{"compound": "InGaZnO4 (amorphous)", "system": "O atom (bonded to 1 In, 1 Ga and 2 Zn; 3.43 Å from the defect) at an O vacancy holding two H (charge +2; as one H on metal and a hydroxyl; the missing O was bonded to 3 In and 1 Ga; nearest metals In at 2.1 Å, In at 2.2 Å, Ga at 2.3 Å, In at 2.4 Å and Ga at 3.4 Å)", "method": "r²SCAN", "remark": "not checked against measurements; a learned potential made the glass; without the cell's charged background, about 0.2 eV higher per unit of positive charge; with the core hole its sign may differ", "O 1s binding energy shift without final-state effects, relative to the O average in the defect-free film [eV]": 0.35, "initial-state chemical shift of the O 1s XPS binding energy from the same atom's defect-free value [eV]": 0.32}